With rev-vdW-DF2, we obtain for the reaction Al(iPr-amd)I* → AlI* + iPr-amd* on Al-terminated θ-CuAl2(001) (iPr-amd: N,N'-diisopropylacetamidinate) (remark: this method puts whole depositions too far uphill) an energy of reaction with all species adsorbed separately of 0.10 eV.
Calculations on 4-layer WS₂ with AbA BcB CaC AbA stacking (stacking listed bottom to top, anions in uppercase) with optB86b-vdW (remark: not checked against measurements) yield a van der Waals gap between the facing atomic planes of layers 1 and 2 from the bottom of 3.067 Å, a van der Waals gap between the facing atomic planes of layers 2 and 3 from the bottom of 3.064 Å and a van der Waals gap between the facing atomic planes of layers 3 and 4 from the bottom of 3.067 Å.
Calculations on the exchange reaction RuF₅(g) + AlH₃(g) → RuHF₄(g) + AlH₂F(g) with transition-state theory with Eckart tunneling on ωB97M-V//ωB97X-D3(BJ) (remark: not checked against measurements; part of the path wasn't followed, so the barrier may be higher; overstated, as the saddle lies below the reactants; the pair may be trapped as a complex) yield a log10 rate constant (cm3 molecule-1 s-1, 100 °C, high-P limit) of -9.5, a log10 rate constant (cm3 molecule-1 s-1, 200 °C, high-P limit) of -9.8, a log10 rate constant (cm3 molecule-1 s-1, 300 °C, high-P limit) of -10.2 and a log10 rate constant (cm3 molecule-1 s-1, 400 °C, high-P limit) of -10.5.
Calculations on an In atom (neighbours O at 2.10, 2.12, 2.15, 2.23, 2.29 and 2.38 Å; nearest metal Zn at 3.14 Å) in a-InGaZnO₄ (low density, 5.24 g/cc) (quenched structure 5, no defects) with HSE06 ΔSCF on r2SCAN geometries (remark: not checked against measurements; a learned potential made the glass) yield an In 3d BE shift vs. mean In BE of the defect-free film of -0.09 eV.
Calculations on the reaction Al-O + H2O → Al-OH + H-O of one molecule with one Al-O bond in a-Al₂SiO₅ (attack at Al 4-fold coordinated by O, leaving O 2-fold coordinated by Al with a 126° bond angle, one 1.7 Å bond chosen for low TS and product energies) with r2SCAN on r2SCAN+rVV10 geometries (remark: not checked against measurements; a learned potential made the glass; other bonds change too; the search is unsure in glasses with a metal) yield an energy of the unreacted molecule adjacent to the bond vs. the isolated molecule and guest-free glass of -1.00 eV.
With r2SCAN, we obtain for interfacial Sn at coincident Mo(110)/TiN(001) (most open Mo site substituted (one solute per 0.84 nm²), 12:10 commensurate cells, misorientation 26.2°, TiN strains -1.9% and -4.1%) (remark: not checked against measurements; an idealized interface, with no sites tried inside the TiN) an E_seg relative to a substitutional site in bulk Mo (negative if bound) of -0.17 eV.
With rev-vdW-DF2 on r2SCAN+rVV10 geometries, we obtain for isolated Ga atom on a suspended pristine 1H-MoSe₂ monolayer (remark: not checked against measurements) an E_b for penetration through the sheet, from the landing site of 3.41 eV.
With HSE06, we obtain for monoclinic (P21/c) ZrO2 with Y on 12.5% of the cation sites, Ge on 6.25% of the cation sites and compensating vacancies on 3.12% of the O sites (stress-free, one quasi-random Zr26Y4Ge2O62 cell) (remark: not checked against measurements) a smallest of the three pseudocubic lattice parameters of 5.148 Å, a second-longest pseudocubic lattice parameter of 5.195 Å and a pseudocubic long-axis length of 5.367 Å.